Calculated properties

Calculations on the gas-phase protolysis RhCp(CO)2 + CH$_3$CH$_2$OH → Rh(CH$_3$CH$_2$O)(CO)$_2$ + CpH with PBE0-D3(BJ)//ωB97X-D3(BJ) (remark: the same calculation in ωB97M-V missed its lab check on transition metals' reaction enthalpies) yield a ΔH$_{rxn}$ at 298 K of 149.1 kJ mol⁻¹.
With ωB97M-V//ωB97X-D3(BJ), we obtain for the protolytic elimination of CH$_3$CHCH$_2$ from Ni(CH$_2$CHCH$_2$)$_2$ + PH$_3$ to form Ni(CH$_2$CHCH$_2$)(PH$_2$) in the gas phase (remark: this method missed its lab check on transition metals' reaction enthalpies) a ΔH$_{rxn}$ at 298 K of 67.4 kJ mol⁻¹, a Gibbs free energy change for the reaction at 100 °C and 1 bar of 46.5 kJ mol⁻¹, a Gibbs free energy change for the reaction at 200 °C and 1 bar of 41.1 kJ mol⁻¹, a Gibbs free energy change for the reaction at 300 °C and 1 bar of 35.7 kJ mol⁻¹ and a Gibbs free energy change for the reaction at 400 °C and 1 bar of 30.4 kJ mol⁻¹.
Calculations on the metathesis reaction ReCl$_5$ + Al(CH$_3$)$_3$ → Re(CH$_3$)Cl$_4$ + Al(CH$_3$)$_2$Cl in the gas phase with CCSD(T)//ωB97X-D3(BJ) (remark: not checked against measurements; strong spin-orbit coupling is left out) yield a ΔH$_{rxn}$ at 298 K of -117.0 kJ mol⁻¹.
With ωB97M-V//ωB97X-D3(BJ), we obtain for the gas-phase protolysis Al(CH3CH(CH3)O)(CH3)2 + CH3C(O)OH → Al(CH3C(O)O)(CH3)2 + CH3CH(CH3)OH a ΔH$_{rxn}$ at 298 K of -75.0 kJ mol⁻¹, a Gibbs free energy change for the reaction at 100 °C and 1 bar of -66.8 kJ mol⁻¹, a Gibbs free energy change for the reaction at 200 °C and 1 bar of -65.5 kJ mol⁻¹, a Gibbs free energy change for the reaction at 300 °C and 1 bar of -64.4 kJ mol⁻¹ and a Gibbs free energy change for the reaction at 400 °C and 1 bar of -63.4 kJ mol⁻¹.
Calculations on the protolytic elimination of H$_2$ from AlH(CH$_3$)$_2$ + HBr to form Al(CH$_3$)$_2$Br in the gas phase with ωB97M-V//ωB97X-D3(BJ) yield a ΔH$_{rxn}$ at 298 K of -158.8 kJ mol⁻¹, a Gibbs free energy change for the reaction at 100 °C and 1 bar of -149.2 kJ mol⁻¹, a Gibbs free energy change for the reaction at 200 °C and 1 bar of -146.8 kJ mol⁻¹, a Gibbs free energy change for the reaction at 300 °C and 1 bar of -144.6 kJ mol⁻¹ and a Gibbs free energy change for the reaction at 400 °C and 1 bar of -142.5 kJ mol⁻¹.
Calculations on the gas-phase ligand exchange Ti(CH3)Br3 + Al(CH3)3 → Ti(CH3)2Br2 + Al(CH3)2Br with ωB97M-V//ωB97X-D3(BJ) (remark: not checked against measurements) yield a ΔH$_{rxn}$ at 298 K of -2.4 kJ mol⁻¹, a Gibbs free energy change for the reaction at 100 °C and 1 bar of -9.2 kJ mol⁻¹, a Gibbs free energy change for the reaction at 200 °C and 1 bar of -11.6 kJ mol⁻¹, a Gibbs free energy change for the reaction at 300 °C and 1 bar of -14.1 kJ mol⁻¹ and a Gibbs free energy change for the reaction at 400 °C and 1 bar of -16.8 kJ mol⁻¹.
Calculations on the addition channel of the gas-phase OsO$_4$ + HI reaction leading to OsO$_3$(OH)I with PBE0-D3(BJ)//ωB97X-D3(BJ) (remark: not checked against measurements) yield a ΔH$_{rxn}$ at 298 K of 36.2 kJ mol⁻¹.
With r2SCAN-D4//ωB97X-D3(BJ), we obtain for the Co(PF$_3$)$_4$ + H$_2$O abstraction channel of the gas-phase CoH(PF$_3$)$_4$ + OH reaction (remark: the same calculation in ωB97M-V missed its lab check on transition metals' reaction enthalpies) a ΔH$_{rxn}$ at 298 K of -180.5 kJ mol⁻¹.
With r2SCAN-D4//ωB97X-D3(BJ), we obtain for the gas-phase reaction MoOCl4 + Si(OOH)(OSiH3)3 → Mo(OOSi(OSiH3)3)(OH)Cl4 (second reactant: a molecular model of a hydroperoxide; surface modeled: silica) (remark: not checked against measurements; the new group bends back onto the metal, which a surface may not allow) a ΔH$_{rxn}$ at 298 K of 9.4 kJ mol⁻¹.
Calculations on the gas-phase protolysis Ni(CH2CHCH2)2 + CH3C(O)OH → Ni(CH2CHCH2)(CH3C(O)O) + CH3CHCH2 with PW6B95-D3(BJ)//ωB97X-D3(BJ) (remark: the same calculation in ωB97M-V missed its lab check on transition metals' reaction enthalpies) yield a ΔH$_{rxn}$ at 298 K of -45.3 kJ mol⁻¹.
With ωB97M-V//ωB97X-D3(BJ), we obtain for the gas-phase ligand exchange TaH2(CH3)Cl2 + SiH4 → TaH3Cl2 + SiH3CH3 (remark: not checked against measurements) a ΔH$_{rxn}$ at 298 K of -4.8 kJ mol⁻¹, a Gibbs free energy change for the reaction at 100 °C and 1 bar of -10.2 kJ mol⁻¹, a Gibbs free energy change for the reaction at 200 °C and 1 bar of -12.2 kJ mol⁻¹, a Gibbs free energy change for the reaction at 300 °C and 1 bar of -14.4 kJ mol⁻¹ and a Gibbs free energy change for the reaction at 400 °C and 1 bar of -16.5 kJ mol⁻¹.
Calculations on the gas-phase abstraction Si(CH3)3(N(CH3)2) + F → Si(CH3)3(N(CH2)(CH3)) + HF with PW6B95-D3(BJ)//ωB97X-D3(BJ) yield a ΔH$_{rxn}$ at 298 K of -186.9 kJ mol⁻¹.
With CCSD(T)//ωB97X-D3(BJ), we obtain for the metathesis reaction Ti(CH$_3$)Cl$_3$ + SiH$_2$Cl$_2$ → TiHCl$_3$ + SiHCl$_2$CH$_3$ in the gas phase (remark: not checked against measurements) a ΔH$_{rxn}$ at 298 K of 4.1 kJ mol⁻¹.
Calculations on the protolytic elimination of CH$_4$ from SiCl(CH$_3$)$_2$(OCH$_3$) + CH$_3$OH to form SiCl(CH$_3$)(OCH$_3$)$_2$ in the gas phase with CCSD(T)//ωB97X-D3(BJ) yield a ΔH$_{rxn}$ at 298 K of -115.8 kJ mol⁻¹.
With CCSD(T)//ωB97X-D3(BJ), we obtain for the protolytic elimination of CH$_4$ from BF$_2$CH$_3$ + HF to form BF$_3$ in the gas phase a ΔH$_{rxn}$ at 298 K of -125.8 kJ mol⁻¹.
With PW6B95-D3(BJ)//ωB97X-D3(BJ), we obtain for the gas-phase ligand exchange BH2Br + AlH3 → BH3 + AlH2Br (remark: not checked against measurements) a ΔH$_{rxn}$ at 298 K of -70.9 kJ mol⁻¹.
Calculations on the metathesis reaction PtHCl(CO)$_2$ + BH$_3$ → PtH$_2$(CO)$_2$ + BH$_2$Cl in the gas phase with PW6B95-D3(BJ)//ωB97X-D3(BJ) (remark: not checked against measurements) yield a ΔH$_{rxn}$ at 298 K of -56.0 kJ mol⁻¹.
With PBE0-D3(BJ)//ωB97X-D3(BJ), we obtain for the bimolecular gas-phase insertion step SiHCl + AlH(CH$_3$)$_2$ → Al(SiH$_2$Cl)(CH$_3$)$_2$ a ΔH$_{rxn}$ at 298 K of -206.6 kJ mol⁻¹.
With PBE0-D3(BJ)//ωB97X-D3(BJ), we obtain for the gas-phase oxidative addition Rh(C2H4)(acac) + PH3 → RhH(C2H4)(acac)(PH2) (acac: acetylacetonate) (remark: the same calculation in ωB97M-V missed its lab check on transition metals' reaction enthalpies; the bond is only partly broken in the product) a ΔH$_{rxn}$ at 298 K of -130.9 kJ mol⁻¹.
Calculations on the gas-phase abstraction Rh(MeCp)(chd) + F → Rh(cyclo[CH2CHCHCHCHCH])(MeCp) + HF (chd: 1,3-cyclohexadiene) with PW6B95-D3(BJ)//ωB97X-D3(BJ) (remark: the same calculation in ωB97M-V missed its lab check on transition metals' reaction enthalpies) yield a ΔH$_{rxn}$ at 298 K of -225.1 kJ mol⁻¹.
With PBE0-D3(BJ)//ωB97X-D3(BJ), we obtain for the gas-phase addition MoO2Br2 + SiCl(CH3)3 → MoO(Si(CH3)3(O))Br2Cl (remark: not checked against measurements) a ΔH$_{rxn}$ at 298 K of -33.1 kJ mol⁻¹.
With r2SCAN-D4//ωB97X-D3(BJ), we obtain for the gas-phase ligand exchange AlHF2 + BH3 → AlH2F + BH2F (remark: not checked against measurements) a ΔH$_{rxn}$ at 298 K of 36.4 kJ mol⁻¹.
With PBE0-D3(BJ)//ωB97X-D3(BJ), we obtain for the gas-phase protolysis RuO(NH2)F3 + NH3 → RuO(NH2)2F2 + HF (remark: the same calculation in ωB97M-V missed its lab check on transition metals' reaction enthalpies) a ΔH$_{rxn}$ at 298 K of -40.0 kJ mol⁻¹.
With PW6B95-D3(BJ)//ωB97X-D3(BJ), we obtain for the protolytic elimination of HF from Hf(OH)$_3$F + H$_2$O to form Hf(OH)$_4$ in the gas phase (remark: the same calculation in ωB97M-V missed its lab check on transition metals' reaction enthalpies) a ΔH$_{rxn}$ at 298 K of 55.2 kJ mol⁻¹.
With CCSD(T)//ωB97X-D3(BJ), we obtain for the gas-phase oxidative addition CoCl2 + Si2H6 → Co(SiH3)2Cl2 (remark: the same calculation in ωB97M-V missed its lab check on transition metals' reaction enthalpies; a large T1 diagnostic; a species has a lower, rearranged form; the bond is only partly broken in the product; a species is a high-lying doublet, not what would really form) a ΔH$_{rxn}$ at 298 K of 56.0 kJ mol⁻¹.
With PW6B95-D3(BJ)//ωB97X-D3(BJ), we obtain for the gas-phase insertion TaF5 + SiHCl → Ta(SiHClF)F4 (remark: the same calculation in ωB97M-V missed its lab check on transition metals' reaction enthalpies) a ΔH$_{rxn}$ at 298 K of -146.0 kJ mol⁻¹.
Calculations on the gas-phase reaction Hf(CH3)2Cp2 + SiH3OSiOSiH3 → Hf(Si(CH3)(OSiH3)2)(CH3)Cp2 (second reactant: a molecular model of a twofold Si, which is a silylene; surface modeled: silica) with r2SCAN-D4//ωB97X-D3(BJ) (remark: not checked against measurements) yield a ΔH$_{rxn}$ at 298 K of -177.8 kJ mol⁻¹.
With ωB97M-V//ωB97X-D3(BJ), we obtain for the gas-phase ligand exchange Mo(CH2CHCH2)Cp(CO)2 + Al(CH3)3 → Mo(CH3)Cp(CO)2 + Al(CH2CHCH2)(CH3)2 (remark: not checked against measurements) a ΔH$_{rxn}$ at 298 K of 151.2 kJ mol⁻¹, a Gibbs free energy change for the reaction at 100 °C and 1 bar of 141.8 kJ mol⁻¹, a Gibbs free energy change for the reaction at 200 °C and 1 bar of 138.5 kJ mol⁻¹, a Gibbs free energy change for the reaction at 300 °C and 1 bar of 135.0 kJ mol⁻¹ and a Gibbs free energy change for the reaction at 400 °C and 1 bar of 131.3 kJ mol⁻¹.
With ωB97M-V//ωB97X-D3(BJ), we obtain for the gas-phase silylation MgCp2 + SiH4 → Mg(SiH3)Cp + CpH (remark: not checked against measurements) a ΔH$_{rxn}$ at 298 K of 126.2 kJ mol⁻¹, a Gibbs free energy change for the reaction at 100 °C and 1 bar of 107.1 kJ mol⁻¹, a Gibbs free energy change for the reaction at 200 °C and 1 bar of 102.1 kJ mol⁻¹, a Gibbs free energy change for the reaction at 300 °C and 1 bar of 97.2 kJ mol⁻¹ and a Gibbs free energy change for the reaction at 400 °C and 1 bar of 92.4 kJ mol⁻¹.
Calculations on the protolytic elimination of CH$_4$ from In(CH$_3$)$_3$ + H$_2$O$_2$ to form In(CH$_3$)$_2$(OOH) in the gas phase with ωB97M-V//ωB97X-D3(BJ) yield a ΔH$_{rxn}$ at 298 K of -81.0 kJ mol⁻¹, a Gibbs free energy change for the reaction at 100 °C and 1 bar of -72.4 kJ mol⁻¹, a Gibbs free energy change for the reaction at 200 °C and 1 bar of -69.9 kJ mol⁻¹, a Gibbs free energy change for the reaction at 300 °C and 1 bar of -67.3 kJ mol⁻¹ and a Gibbs free energy change for the reaction at 400 °C and 1 bar of -64.6 kJ mol⁻¹.
Calculations on the gas-phase abstraction reaction of F atoms with SiH(CH$_3$)$_3$ to give SiH(CH$_2$)(CH$_3$)$_2$ and HF with CCSD(T)//ωB97X-D3(BJ) yield a ΔH$_{rxn}$ at 298 K of -143.9 kJ mol⁻¹.
With PW6B95-D3(BJ)//ωB97X-D3(BJ), we obtain for the gas-phase ligand exchange AlH(C2H5)2 + AlH3 → AlH2(C2H5) + AlH2(C2H5) (remark: not checked against measurements) a ΔH$_{rxn}$ at 298 K of -0.3 kJ mol⁻¹.